First-principles data

Within r²SCAN molecular dynamics, one impact of a neutral 35 eV Ar atom on monoclinic HfO2(-111) after fluorination to a coverage of 18.3 F/nm² (incident along the normal, aimed at a point 0.1 Å from the middle of the widest gap between the top atoms, on a line that passes 1.73 Å from F 1.0 Å above the top and 1.85 Å from F 0.3 Å above the top, slab at 0 K, depths below the host's highest atom, negative above it) (remark: one trajectory, not a mean) is found to have a kinetic energy (KE) of the substrate atoms at a simulation time of 118.2 fs of 9.73 eV and a kinetic energy (KE) of the substrate atoms at a simulation time of 202.2 fs of 9.85 eV.